Simulation summary

GGA-PBEsol gives HfCs2S3 (#11) (remark: doubtful) a hole effective mass (harmonic mean over directions) of 0.819 m_e.
When unstrained LiTaO3 (R3c) is measured, the smallest direct gap is 4.9 eV (298 K). HSE06@PBE gives LiTaO3 (R-3c) (+4.5% biaxial strain in the (0001) plane) a calculated direct gap E_g,dir of 4.840 eV.
optB88-vdW gives Sc2Sb2SeTe5 (#160) (remark: doubtful: the gap is so narrow that the bands may be inverted) a CBM effective mass of 0.76 m_e.
SevenNet-0 (machine-learned potential) predicts that Sc2YN3 (P-3m1) has a VRH shear modulus G of 102.6 GPa, an E_Hill of 260.8 GPa, a single-crystal elastic constant C11 of 325.1 GPa, a single-crystal elastic constant C12 of 126.8 GPa, a single-crystal elastic constant C13 of 119.4 GPa and a single-crystal elastic constant C33 of 327.6 GPa.
vdW-DF-cx gives Sn2Ge2SSe7 (#8) a formation energy per atom of -0.30 eV per atom.
GGA-PBE predicts that orthorhombic perovskite barium metatitanate has an energy per atom referenced to the Pm-3m structure of -13.99 meV atom⁻¹.
PET-MAD-S 1.6 (machine-learned potential) predicts that Zr2CSi (#59) has an average volume per atom of 16.2 A^3/atom.
MACE-MPA-0 (machine-learned potential) predicts that Ta2LuYO8 (#5) (+3% [010] uniaxial strain) has an average volume per atom of 12.5 A^3/atom.
LDA gives Na2MgZnAs2 (P-4m2) a CBM effective mass of 0.07 m_e.
GGA-PBEsol gives AuIrTi6 (#200) (+3% [001] uniaxial strain) an average volume per atom of 15.8 A^3/atom.
r²SCAN predicts that Cr2SrGe2O8 (#147) has a magnetic moment of 0.00 μB per atom.
rVV10 predicts that Mo3WSeTe7 (#156) ((0001)-plane biaxial strain: +1.5%) has an average volume per atom of 26.4 A^3/atom.